{"formula": "ScNbGe", "sg": "P4/nmm, tetragonal", "xc": "rev-vdW-DF2", "density of states within about 0.2 eV of the Fermi level [states/eV per atom]": 1.042}
{"formula": "PbSi6C", "sg": "P3m1, trigonal", "xc": "r2SCAN+SOC", "density of states within about 0.2 eV of the Fermi level [states/eV per atom]": 0.214}